Calculated properties

| Compound | System | Method | Remark | ΔE_ads prior to reaction (< 0 when bound) [eV] | E_rxn (product minus isolated reactants) [eV] | Reaction energy from separated reactants to product at the most favorable site found [eV] |
|---|---|---|---|---|---|---|
| siloxane-terminated α-quartz SiO2(0001), bare | etch step (*O)2SiF2 + HCl(g) → (*O)SiClF2 + *OH (HCl breaking the Si-O back bond; once the site has reacted with 2 HF), supercell cross-section 1.44 nm² | rev-vdW-DF2//r2SCAN+rVV10 | not checked against measurements | -0.21 | 0.17 | -0.09 |